Simulation summary

AgCuAl (I4mm), (100) surface, 4.7 Å film
functional: DFT (PBE)
surface energy per unit area: 1.23 J/m2

Heusler Cu$_2$InSc (#225), (110)-oriented surface, 6.8 Å slab
functional: WC
remark: doubtful: it includes the strain energy of another functional's geometry
surface energy per unit area: 1.64 J/m2